First-principles data

When the (11-20) BaSrPtSi surface in R3m, #160 (10.7 Å slab) is calculated with PBEsol, the DOS within ~0.2 eV of E_F is 0.816 states/eV per atom.

We ran r²SCAN on a neutral Ga-on-Hf antisite in Hf3Rh2NiGa3 in P31m (27-atom cell) and found that its mean outward relaxation of the nearest neighbours around the defect is -0.038 angstrom and its maximum host-atom displacement Δr_max is 0.157 angstrom.